DFT results

Formula; Case; Method; Elapsed time t at peak PE [fs]; Distance between the recoiling atom and its original site at the time of maximum PE [angstrom]; d_min(N–N) reached in the cell [angstrom]; Shortest N-O interatomic distance in the supercell during the trajectory [angstrom]; Shortest N-Si interatomic distance in the supercell during the trajectory [angstrom]; d_min(O–O) reached in the cell [angstrom]
disilicon dinitride oxide; Si recoil, sinoite, lattice a > b > c, PKA coordinated by 3 N + 1 O, 200 atoms, T = 0 K, launched ≈3° off [010], 31° off the direction to a bonded neighbour, its line missing the N atom 1.5 Å ahead by 0.9 Å, E_PKA = 51.4 eV, one trajectory; r²SCAN molecular dynamics; 80.9; 6.37; 1.35; 2.27; 1.22; 2.40